DFT results

S₃SnZr (space group No. 62) | DFT-r2SCAN | ε∞ (r2SCAN) 8.49
KPt3In (space group P63/mmc) | DFT-r2SCAN | ρ 8.36 g/cm^3 | cohesive energy Ec 4.24 eV per atom | density of states at the Fermi energy 0.683 per eV per atom
hexagonal niobium disilicide(224̄3) surface | DFT-r2SCAN | surface formation energy 2.16 J/m^2
wurtzite AlAs (space group P63mc) | DFT-HSE06 | p-type Fermi surface complexity factor calculated with the HSE06 hybrid functional 0.8 | smallest eigenvalue of the HSE06 hole effective mass tensor 0.55 m₀ | HSE06 hole effective mass along the heaviest direction 1.03 m₀ | minimum same-k energy spacing between the topmost valence band and the next near the valence band maximum in HSE06 0.06 eV | assured hole complexity factor calculated with the HSE06 hybrid functional 0.8 | assured hole density-of-states effective mass (HSE06) 0.57 m₀